First-principles data

r²SCAN+rVV10 predicts that KSbTeSe (space group P3m1) has an atomic volume of 32.1 Å³ per atom. DFT-r2SCAN gives Na<sub>3</sub>CaB<sub>5</sub>O<sub>10</sub> (space group P-1, no. 2) a 11 component of the elastic stiffness tensor in Voigt notation of 53.4 GPa, a 12 component of the elastic stiffness tensor in Voigt notation of 39.4 GPa, a 13 component of the elastic stiffness tensor in Voigt notation of 42.2 GPa, a 22 component of the elastic stiffness tensor in Voigt notation of 75.0 GPa, a 23 component of the elastic stiffness tensor in Voigt notation of 45.5 GPa and a 33 component of the elastic stiffness tensor in Voigt notation of 125 GPa. r²SCAN+rVV10 gives Np<sub>2</sub>AuSb<sub>4</sub> (space group P-4m2, no. 115) a mean Bader basin volume V<sub>Bader</sub> of Np of 22.4 Å^3, a mean Bader basin volume V<sub>Bader</sub> of Au of 24.7 Å^3 and a mean Bader basin volume V<sub>Bader</sub> of Sb of 29.5 Å^3. DFT-r2SCAN gives ordered Hf<sub>0.5</sub>Ti<sub>0.5</sub>Ni<sub>2</sub>Al (space group P4/mmm, no. 123) a Fermi-level DOS including spin-orbit effects of 0.69 per eV per atom and a cohesive energy per atom with spin-orbit coupling (SOC) of 5.15 eV atom⁻¹. r²SCAN+rVV10 gives RbCrSnSe4 (space group Pm) an electron effective mass of 0.58 m₀. DFT-r2SCAN gives NaSn2(PO4)3 (space group R-3) a phosphorus electric field gradient (V<sub>zz</sub>) of 0.58 ×10²¹ V/m² and an asymmetry parameter η of the P EFG tensor of 0.23. DFT-r2SCAN predicts that Y<sub>3</sub>MgIr<sub>2</sub>PdZn<sub>2</sub> (space group Amm2, no. 38) has a formation energy per atom of -0.75 eV atom⁻¹. DFT-r2SCAN gives Mg3CrPt12 (space group P4/mmm) a formation energy per atom of -0.56 eV atom⁻¹. r²SCAN+rVV10 predicts that LaSnBi<sub>3</sub> (space group Pbcm, no. 57) has a lanthanum electric field gradient (V<sub>zz</sub>) of -1.79 ×10²¹ V/m², an asymmetry parameter η of the La EFG tensor of 0.87, a La quadrupolar coupling magnitude of 8.91 MHz, a highest La NQR frequency of 1.76 MHz, a tin electric field gradient (V<sub>zz</sub>) of -7.31 ×10²¹ V/m² and an asymmetry parameter η of the Sn EFG tensor of 0.88. DFT-r2SCAN predicts that IrSn<sub>3</sub>Ge (space group C2/m, no. 12) has a formation energy per atom of -0.05 eV atom⁻¹. r²SCAN+rVV10 gives SrMnBi2 (space group I4/mmm) a theoretical band-gap energy of 0.00 eV. r²SCAN+U predicts that Cs<sub>2</sub>VH<sub>4</sub>F<sub>10</sub> (space group P2<sub>1</sub>/c, no. 14) has an electron DOS mass m<sub>de</sub> of 24 m₀, a conduction-band effective DOS at 300 K of 2.9e+21 per cm³, an energy offset of the next same-spin conduction band of 0.00 eV, an E<sub>CBM</sub>(opposite spin) − E<sub>CBM</sub> of 0.75 eV, a hole DOS effective mass of 19 m₀ and an effective DOS N<sub>v</sub> (T = 300 K) of 2.1e+21 per cm³. r²SCAN+rVV10 gives CsSnSe3 (space group P-1) an elastic shear modulus of 8.0 GPa, a Young's modulus E of 20.8 GPa, a Poisson's ratio ν of 0.30, a mass density of 4.80 g/cm³, a bulk modulus of elasticity of 10.9 GPa and an A^U of 8.1. In experiments on CsSnSe3 (P-1), the density is 4.762 g/cm³ (triclinic, single crystal, X-ray density). DFT-r2SCAN predicts that MgAg<sub>2</sub>In (space group Fm-3m, no. 225) has a silver 4d density of states at the Fermi energy per eV per silver atom of 0.031, an indium 5s density of states at the Fermi energy per eV per indium atom of 0.059 and an indium 5p density of states at the Fermi energy per eV per indium atom of 0.43. r²SCAN with spin–orbit coupling gives RbGeB<sub>3</sub>O<sub>7</sub> (space group Pna2<sub>1</sub>, no. 33) a SOC-induced valence-band spin splitting of 0.00 meV and a conduction-band spin splitting of 0.00 meV. DFT-r2SCAN predicts that ordered Ba<sub>1.5</sub>Sr<sub>0.5</sub>PaN<sub>3</sub> (space group C2/m, no. 12) has a formation energy per atom of -1.33 eV atom⁻¹. DFT-r2SCAN gives BeGeN<sub>2</sub> (space group Pna2<sub>1</sub>, no. 33) an incompressibility of 208 GPa. DFT-r2SCAN gives La2RhCu3As4 (space group P-4m2) an average interband ε₂ between 800 and 2500 nm of 27. r²SCAN+U predicts that Co3B7O13I (space group R3c) has a net magnetic moment μ of 0.00 Bohr magnetons per atom. r²SCAN+U predicts that Be<sub>3</sub>Mn<sub>4</sub>Ge<sub>3</sub>O<sub>12</sub>S (space group P-43n, no. 218) has a formation energy per atom of -2.21 eV atom⁻¹. r²SCAN+rVV10 predicts that EuInI<sub>3</sub> (space group Cmcm, no. 63) has an atomic volume of 40.9 Å³ per atom. r²SCAN+rVV10 predicts that LiSbAt<sub>4</sub> (space group C2/m, no. 12) has a lithium electric field gradient (V<sub>zz</sub>) of 0.069 ×10²¹ V/m², an asymmetry parameter η of the Li EFG tensor of 0.03, a Li quadrupolar coupling magnitude of 0.067 MHz, a highest Li NQR frequency of 0.033 MHz, an antimony electric field gradient (V<sub>zz</sub>) of -10.4 ×10²¹ V/m² and an asymmetry parameter η of the Sb EFG tensor of 0.14. DFT-r2SCAN predicts that Hf4CuAlN2 (space group P-6m2) has a hafnium 5d occupation number per atom of 2.8, an E<sub>F</sub>-referenced center of mass of the occupied Hf 5d partial DOS of -2.75 eV, a copper 3d occupation number per atom of 9.6, an E<sub>F</sub>-referenced center of mass of the occupied Cu 3d partial DOS of -3.10 eV, an aluminum 3p occupation number per atom of 2.2 and an E<sub>F</sub>-referenced center of mass of the occupied Al 3p partial DOS of -2.60 eV. DFT-r2SCAN gives V<sub>3</sub>CrPd<sub>12</sub> (space group P4/mmm, no. 123) a net magnetic moment μ of 0.00 Bohr magnetons per atom.